When orthorhombic V5BO9 (Cmc2_1) is calculated with r2SCAN, the net magnetic moment is 0.7 μB/atom. We ran PBE on tetragonal TiRuSr2O6 (P4/mmm) (+0.8% (001) biaxial strain) (remark: doubtful) and found that its net magnetic moment is 0.1 μB/atom. When tetragonal CoFe2Rb3F9 (P4/mmm) is calculated with r2SCAN, the net magnetic moment is 0.4 μB/atom. We ran PBEsol on rock-salt GdS (remark: not the ground state) and found that its net magnetic moment is 3.4 μB/atom.